When the (1 0 1) surface plane of intermetallic Mg2Y3Sc (space group #123) (7.0 Å film) is calculated with r²SCAN+SOC (remark: doubtful: the cells may differ in a second way, such as a distortion that only some of them made, so their differences needn't come from the stated change), the E_vac − E_F is 3.21 eV.